DFT results

Ni12Sn3Sb in P4/mmm, Mn substituting for Ni (site 2 of 5), 8.33% Mn | AM05 | density of states within about 0.4 eV of the Fermi level 0.770 states/eV per atom | spin polarisation near the Fermi level -3.30 % | net spin moment of the cell 2.622 μB | largest spin moment on one atom 2.838 μB
S4TeZr, niobium-for-tellurium substitution in a sheet, 1 in 6 | HLE16 | ionization potential 7.08 eV
Mo5RuAgAl in Pmm2, neutral Mo-on-Ag antisite, 32-atom cell, from the pure elements | PBEsol | formation energy -1.02 eV
Cu2Al in P-3m1, (10-10) surface, 3.6 Å film | HISS | computed band gap 0.00 eV
CuF6Na2Zn in Amm2 | optPBE-vdW | density of states within about 0.4 eV of the Fermi level 0.227 states/eV per atom | spin polarisation near the Fermi level -93.59 % | largest spin moment on one atom 0.728 μB
AuNi2Sn4 in R-3m, magnesium-for-gold substitution, 1 in 4 | r²SCAN | density of states within about 0.4 eV of the Fermi level 0.355 states/eV per atom
BNbV in I4/mmm, (100) slab, 6.6 Å film | HSE06 (remark: doubtful: it includes the strain energy of another functional's geometry) | surface energy 3.60 J/m2
CaGaInLa in F-43m | HSE06 (remark: doubtful: it includes the strain energy of another functional's geometry) | formation energy -0.53 eV/atom
Ta3W2Mo in P2/m, (100) surface, 5.6 Å film | r²SCAN | work function 3.89 eV
CuHf4Ir3 in I4/mmm | r²SCAN | lattice constant a 4.635 Å | lattice constant c 12.97 Å
Cs2NbCl4I2 in I4/mmm, (100) surface, 15.4 Å film | PBEsol | surface energy 0.09 J/m2
AgAu5 in Cmmm, (010) slab, 12.4 Å film | SOGGA (remark: doubtful) | work function 5.01 eV
Au5Pd4 in I4/mmm, (100) slab, 8.5 Å film | LDA (remark: doubtful: it includes the strain energy of another functional's geometry) | surface energy 1.95 J/m2
Sn2GeSi in Cm, neutral Ge-on-Si antisite (site 1 of 3), 24-atom cell | LDA (remark: doubtful: the average over energy may be far from the value at the Fermi level itself, and can even change the other way) | density of states within about 0.4 eV of the Fermi level 0.067 states/eV per atom
AlB2 in P6/mmm, Ga substituting for B, 1 in 48 | HISS | density of states within about 0.4 eV of the Fermi level 0.106 states/eV per atom
ordered In0.5Al0.5P0.5Sb0.5 in Cc, (010) slab, 8.5 Å film | r²SCAN | computed smallest direct gap 1.648 eV
NbTa6 in R-3, neutral tantalum-on-niobium antisite defect, 35-atom cell, Ta-rich | PBEsol (remark: doubtful: the reference from which the result counts may be unsound) | formation energy 0.06 eV
Rh4Sn3Sr2Zn in C222, bismuth-for-tin substitution (5-fold site), 1 in 9 | HSE06 | density of states within about 0.4 eV of the Fermi level 0.377 states/eV per atom
AgPSe in Pnma | r2SCAN+SOC | volume 22.8 Å³/atom
CFeY2Zn in P4/mmm, neutral yttrium-on-zinc antisite defect, 30-atom cell | BLYP | density of states within about 0.4 eV of the Fermi level 0.637 states/eV per atom | largest spin moment on one atom 0.001 μB
Nb2Si2Ti in P4/mbm, germanium-for-silicon substitution, 1 in 12 | r2SCAN-L (remark: doubtful: it includes the strain energy of another functional's geometry) | substitution energy 0.54 eV
Co3NiRh2 in P3m1, (11-20) slab, 5.1 Å film | HSE06 | computed band gap 0.00 eV
TaPd in P4/nmm, Be substituting for Pd, 1 in 16 | SG4 | substitution energy 1.13 eV
In2NO2PZn2 in Pm | HSE06 (remark: doubtful: it includes the strain energy of another functional's geometry) | formation energy -0.67 eV/atom
Ga8Te3Se4S in P1, As substituting for Se (site 3 of 4), 1 in 8 | LDA (remark: doubtful: it includes the strain energy of another functional's geometry) | substitution energy 1.25 eV
HgI2, In substituting for Hg in a sheet, 1 in 8 | BEEF-vdW | computed widest gap near the Fermi level 1.605 eV | computed gap between filled and empty levels 0.000 eV
C2Mn3Zn in P63/mmc, chromium-for-manganese substitution (3-fold site), 1 in 24 | PBEsol | substitution energy 0.23 eV
La2Sb2Y in P4/mbm | PET-OMat-S (machine-learned potential) | formation energy -1.04 eV/atom
CoSe2, (001) film, about 10 Å thick, with S for the outermost Se | LDA | density of states within about 0.2 eV of the Fermi level 0.763 states/eV per atom | spin polarisation near the Fermi level -13.94 % | largest spin moment on one atom 0.530 μB
FKSe2Zr in P21/m | HSE06 | computed band gap 1.90 eV
In2MgTe4 in Ama2 | HSE06 | hole mass (harmonic mean over directions) 0.469 m_e
NbS7SeW3 in Cm | r2SCAN+D3(BJ) | density of states within about 0.4 eV of the Fermi level 0.263 states/eV per atom